Simulation summary

Compound & Case & Method & Remark & Result \\
\hline
Zn$_3$P$_2$(001)/Cs$_2$Se$_3$(010) & - & r²SCAN+rVV10 & - & work of separation per unit area 0.73 J/m^2; shortest distance across the interface 2.44 Å; interface dipole (ID) 1.18 eV \\
LaRh(001)/SrZnF$_4$(001) & - & r²SCAN+rVV10 & this method failed a lab check: work of separation & work of separation per unit area 1.29 J/m^2 \\
hexagonal BN(0001)/Ir(111) & - & r²SCAN+rVV10 & an idealized interface; this method failed its lab check & frozen-ion inverse interfacial capacitance -0.2 m²/F; clamped-ion equivalent oxide thickness change ΔEOT -0.1 Å \\
Mo$_2$C(010)/YNi$_2$(110) & - & r²SCAN+rVV10 & - & work of separation per unit area 4.27 J/m^2; shortest distance across the interface 1.85 Å; work function difference (Mo$_2$C minus YNi$_2$) 0.15 eV \\
Ge(111)–YAs interface & - & r²SCAN & - & specific interface energy γ$_i$ 0.23 J/m^2 \\
interface of β-(Al$_x$Ga$_{1-x}$)$_2$O$_3$ (x = 0.125) with β-Al$_{0.5}$In$_{0.25}$Ga$_{1.25}$O$_3$, strained to β-Al$_{0.25}$Ga$_{1.75}$O$_3$ (010) & - & a dielectric-dependent hybrid+SOC & - & band offset CBM(β-Al$_{0.5}$In$_{0.25}$Ga$_{1.25}$O$_3$) − CBM(β-Al$_{0.25}$Ga$_{1.75}$O$_3$) -0.017 eV; computed E$_g$(β-Al$_{0.25}$Ga$_{1.75}$O$_3$) 5.310 eV; computed E$_g$(β-Al$_{0.5}$In$_{0.25}$Ga$_{1.25}$O$_3$) 5.194 eV \\
W(110)/rock salt-type KBr(110) & - & r²SCAN+rVV10 & this method failed a lab check: a work of adhesion's change between two substrates & interface separation energy 0.54 J/m^2; work of adhesion (capped at twice the metal surface energy) 0.54 J/m^2; angle of contact 150 ° \\
AlAs(110)–C$_{49}$-TiSi$_2$ interface & - & r²SCAN & - & specific interface energy γ$_i$ 1.42 J/m^2 \\
AlP(001)–TiPt$_8$ interface & - & r²SCAN with HSE06 band edges & this method failed its lab check & Schottky barrier Φ$_n$ 0.95 eV; Schottky barrier Φ$_p$ 1.31 eV \\
amorphous Al0.6Ge0.4O1.7 on 4H-SiC & - & r²SCAN & a learned potential made the glass & density of the insulating layer 3.265 g/cm^3; electronic contribution to the insulator's dielectric constant 2.612 \\
nickel substitution for platinum at the PtSi(110)/Si(111) interface & 1.3 x 10^14 cm^-2 & r²SCAN & an idealized interface; this method failed its lab check & interstitial energy in the silicon interior with respect to the main interface site 1.59 eV; energy of the interstitial configuration at the interface, measured from the primary interface site 0.04 eV; energy for Pt-site substitution in the second PtSi atomic layer with respect to the main interfacial site 0.00 eV; E(Pt site, PtSi atomic layer 3) − E(main interface site) 0.19 eV; energy at the Pt site in bulk PtSi relative to the main interface site -0.15 eV \\
Al(111)/rhombohedral perovskite-type LaAlO$_3$(11$\bar{2}$0) & - & r²SCAN+rVV10 & this method failed its lab check & interface separation energy 1.19 J/m^2; work of adhesion (capped at twice the metal surface energy) 1.19 J/m^2; angle of contact 81 ° \\